| Crystal | System | Theory | Remark | Result |
|---|---|---|---|---|
| amorphous sp² network of BN | one HF molecule, bottleneck geometry for a single cell: centre to nearest atom of the empty glass 1.84 Å, shortest guest–glass separation H···N 1.88 Å | r2SCAN on r2SCAN+rVV10 geometries | not checked against measurements; the glass is a bond-switching model; for the intact gas, which may also react with the glass; the gas reacts beyond the saddle | gas permeation barrier, taken as the maximum insertion energy along the easiest path through the glass with respect to the free gas 2.47 eV; migration barrier from the lowest-energy site to the highest saddle point on the most favorable path through the glass 2.91 eV |
| Pca2_1 Hf0.5Zr0.5O2 (111) slab in vacuum (5 cation layers) | polar axis c, Hf and Zr in alternate planes, at +3% biaxial strain, with 1 × (OH⁻ added on the positive face and H⁺ added on the negative face) per 48 Å² cell | LDA on r2SCAN+rVV10 geometries | not checked against measurements; includes the effect of the field from its faces' net charge | excess energy per surface area (mean of both faces, relative to the equally strained crystal and free H2O at 0 K) 1.262 J/m²; energy relative to the bulk monoclinic (P21/c) phase without strain and free H2O at 0 K 517.7 meV per cation; energy of reaction of the pristine film with H2O, per charge pair formed on its faces (negative if exothermic) -1.699 eV |